Calculated properties

According to PBEsol, SnZn2Se4 (I-4, tetragonal) (remark: doubtful) has an average electronic part of the relative permittivity of 8.956 and an orientationally averaged refractive index in the long-wavelength limit of 2.993.